Simulation summary

Formula	System	Functional	Remark	Result
amorphous mixed oxide of indium, gallium and zinc in the atomic proportions 2:3:1	Ga atom (bonded to 5 O at 1.83 to 2.06 Å), no defects, quench #3	r2SCAN	such values missed their lab check; a learned potential made the glass	quadrupole coupling C_Q of ⁷¹Ga 8.3 MHz; field-gradient asymmetry η 0.65
a-Ga2O3	Ga atom (bonded to 6 O; to 5 O without the defect; 2.52 Å from the defect) at interstitial H (charge -1; as a hydroxyl; nearest metals Ga at 2.3 Å, Ga at 2.5 Å, Ga at 2.7 Å, Ga at 2.8 Å and Ga at 3.0 Å)	LAK on r2SCAN geometries	such values missed their lab check; a learned potential made the glass; metals trap two of the electrons; includes a lasting rearrangement of the glass; the sign means little, as η is near 1	quadrupole coupling C_Q of ⁷¹Ga 17.1 MHz
amorphous GaZnO_x (Ga/Zn = 5/1)	Ga atom (bonded to 5 O at 1.87 to 2.01 Å), no defects, quench #8	HSE06 on r2SCAN geometries	such values missed their lab check; a learned potential made the glass	quadrupole coupling C_Q of ⁷¹Ga 24.5 MHz
amorphous InGaO_x (In/Ga = 1/5)	Ga atom (bonded to 4 O; 3.34 Å from the defect) at an O vacancy (charge +2; the missing O was bonded to 1 In and 2 Ga; nearest metals Ga at 2.2 Å, In at 2.3 Å, Ga at 2.7 Å, Ga at 2.9 Å and Ga at 3.3 Å)	LAK on r2SCAN geometries	such values missed their lab check; a learned potential made the glass	quadrupole coupling C_Q of ⁷¹Ga 11.0 MHz
amorphous InGaO_x (In/Ga = 1/2)	Ga atom (bonded to 5 O; 3.76 Å from the defect) at an O vacancy holding one H (charge -1; as H on metal; the missing O was bonded to 2 In and 1 Ga; nearest metals In at 1.9 Å, In at 1.9 Å, Ga at 1.9 Å, In at 3.3 Å and Ga at 3.5 Å)	r2SCAN	such values missed their lab check; a learned potential made the glass; metals trap two of the electrons, and in HSE06 such forms are almost never as stable as charge +1	quadrupole coupling C_Q of ⁷¹Ga 21.5 MHz; field-gradient asymmetry η 0.20
amorphous GaZnO_x (Ga/Zn = 2/1)	Ga atom (bonded to 4 O; 3.90 Å from the defect) at an O vacancy holding one H (charge -1; as H on metal; the missing O was bonded to 3 Ga; nearest metals Ga at 1.5 Å, Ga at 1.7 Å, Ga at 2.1 Å, Zn at 3.6 Å and Ga at 3.6 Å)	LAK on r2SCAN geometries	such values missed their lab check; a learned potential made the glass; metals trap two of the electrons	quadrupole coupling C_Q of ⁷¹Ga -18.1 MHz
amorphous In-Ga oxide (In:Ga = 2:1)	Ga atom (bonded to 5 O; 3.97 Å from the defect) at an O vacancy holding one H (charge +1; as H on metal; the missing O was bonded to 2 In and 2 Ga; nearest metals Ga at 1.8 Å, In at 2.2 Å, Ga at 2.3 Å, In at 2.4 Å and Ga at 3.4 Å)	HSE06 on r2SCAN geometries	such values missed their lab check; a learned potential made the glass; the structure isn't a minimum in HSE06	quadrupole coupling C_Q of ⁷¹Ga 13.1 MHz
amorphous GaZnO_x (Ga/Zn = 1/1)	Ga atom (bonded to 4 O; 3.45 Å from the defect) at an O vacancy (charge +2; the missing O was bonded to 1 Ga and 2 Zn; nearest metals Zn at 2.5 Å, Zn at 2.5 Å, Ga at 2.8 Å, Ga at 3.1 Å and Ga at 3.4 Å)	r2SCAN	such values missed their lab check; a learned potential made the glass; includes a lasting rearrangement of the glass	quadrupole coupling C_Q of ⁷¹Ga 17.2 MHz; field-gradient asymmetry η 0.56
amorphous mixed oxide of indium, gallium and zinc in the atomic proportions 1:4:1	Ga atom (neighbours O at 1.86, 1.87 and 1.88 Å; H at 1.58 Å; nearest metal Ga at 3.03 Å; 1.58 Å from the defect) at an O vacancy holding one H (charge -1; as H on metal; the missing O was bonded to 1 In and 2 Ga; nearest metals Ga at 1.8 Å, Ga at 2.0 Å, In at 2.5 Å, Zn at 3.3 Å and Ga at 3.4 Å)	LAK on r2SCAN geometries	such values missed their lab check; a learned potential made the glass; it may ionize in a larger cell; metals trap two of the electrons, and in HSE06 such forms are almost never as stable as charge +1	quadrupole coupling C_Q of ⁷¹Ga 21.4 MHz; field-gradient asymmetry η 0.31
amorphous mixed oxide of indium, gallium and zinc in the atomic proportions 5:1:6	Ga atom (bonded to 4 O at 1.82 to 1.94 Å), no defects, quench #5	HSE06 on r2SCAN geometries	such values missed their lab check; a learned potential made the glass	quadrupole coupling C_Q of ⁷¹Ga 23.3 MHz
amorphous mixed oxide of indium, gallium and zinc in the atomic proportions 3:2:1	Ga atom (bonded to 4 O; 2.48 Å from the defect) at interstitial H (charge -1; as a hydroxyl; nearest metals Ga at 2.5 Å, Ga at 2.6 Å, Ga at 2.6 Å, In at 2.8 Å and In at 2.8 Å)	LAK on r2SCAN geometries	such values missed their lab check; a learned potential made the glass; it may ionize in a larger cell; metals trap two of the electrons, and in HSE06 such forms are almost never as stable as charge +1; includes a lasting rearrangement of the glass; the sign means little, as η is near 1	quadrupole coupling C_Q of ⁷¹Ga -7.7 MHz
amorphous mixed oxide of indium, gallium and zinc in the atomic proportions 1:2:1	Ga atom (bonded to 4 O; 2.97 Å from the defect) at an O vacancy holding two H (charge +2; as one H on metal and a hydroxyl; the missing O was bonded to 1 In, 1 Ga and 1 Zn; nearest metals Zn at 1.9 Å, Ga at 2.1 Å, In at 2.9 Å, Ga at 3.3 Å and Ga at 3.3 Å)	LAK on r2SCAN geometries	such values missed their lab check; a learned potential made the glass	quadrupole coupling C_Q of ⁷¹Ga 10.9 MHz
amorphous mixed oxide of indium, gallium and zinc in the atomic proportions 1:1:2	Ga atom (bonded to 3 O; to 4 O without the defect; 2.41 Å from the defect) at an O vacancy holding one H (charge +1; as H on metal; the missing O was bonded to 2 Ga and 1 Zn; nearest metals Ga at 1.7 Å, Zn at 2.1 Å, Ga at 2.4 Å, Zn at 3.5 Å and Zn at 3.6 Å)	r2SCAN	such values missed their lab check; a learned potential made the glass	quadrupole coupling C_Q of ⁷¹Ga 59.6 MHz; field-gradient asymmetry η 0.20
amorphous InGaO_x (In/Ga = 1/1)	Ga atom (bonded to 5 O; 2.52 Å from the defect) at interstitial H (charge +1; as a hydroxyl; nearest metals In at 2.5 Å, Ga at 2.5 Å, Ga at 2.7 Å, Ga at 3.1 Å and Ga at 3.1 Å)	HSE06 on r2SCAN geometries	such values missed their lab check; a learned potential made the glass; includes a lasting rearrangement of the glass	quadrupole coupling C_Q of ⁷¹Ga -13.8 MHz
amorphous mixed oxide of indium, gallium and zinc in the atomic proportions 5:1:3	Ga atom (bonded to 4 O; 3.52 Å from the defect) at an O vacancy holding one H (charge -1; as H on metal; the missing O was bonded to 2 In and 2 Zn; nearest metals Zn at 1.7 Å, Zn at 2.0 Å, In at 2.3 Å, In at 2.4 Å and Ga at 3.5 Å)	LAK on r2SCAN geometries	such values missed their lab check; a learned potential made the glass; it may ionize in a larger cell; metals trap two of the electrons, and in HSE06 such forms are almost never as stable as charge +1	quadrupole coupling C_Q of ⁷¹Ga 22.5 MHz
amorphous Ga-Zn oxide (Ga:Zn = 1:2)	Ga atom (bonded to 4 O; 2.55 Å from the defect) at interstitial H (charge -1; as H on metal; nearest metals Ga at 1.5 Å, Ga at 2.6 Å, Zn at 2.9 Å, Zn at 3.0 Å and Ga at 3.1 Å)	r2SCAN	such values missed their lab check; a learned potential made the glass; usually not the lowest form at this charge; includes a lasting rearrangement of the glass	quadrupole coupling C_Q of ⁷¹Ga 8.0 MHz; field-gradient asymmetry η 0.86
amorphous In-Ga-Zn oxide (In:Ga:Zn = 4:1:1)	Ga atom (bonded to 4 O at 1.85 to 1.93 Å), defect-free, quenched sample 6	r2SCAN	such values missed their lab check; a learned potential made the glass; the sign means little, as η is near 1	quadrupole coupling C_Q of ⁷¹Ga -16.1 MHz; field-gradient asymmetry η 0.99